First-principles data

With PET-OMat-S (machine-learned potential), we obtain for ordered PbSe<sub>0.4</sub>S<sub>0.4</sub>Te<sub>0.2</sub> [Immm, no. 71] a volume of 29.9 A^3/atom.
With PET-MAD-S 1.6 (machine-learned potential), we obtain for MgScPt<sub>2</sub>Ga<sub>2</sub> [P-3m1, no. 164] a G<sub>Hill</sub> of 44.77 GPa, an aggregate Young's modulus Y (VRH) of 118.5 GPa, a single-crystal elastic constant C11 of 223.8 GPa, a single-crystal elastic constant C12 of 124.6 GPa, a single-crystal elastic constant C13 of 60.48 GPa and a single-crystal elastic constant C33 of 134.5 GPa.
Calculations on MgZnCu<sub>2</sub>N [P4/mmm, no. 123] with DFT-PBEsol yield a N(E) within ~0.4 eV of E<sub>F</sub> of 0.338 states/eV per atom.
With DFT-PBEsol, we obtain for La<sub>2</sub>CoCrO<sub>6</sub> [R-3, no. 148] a bulk elastic modulus of 200 GPa.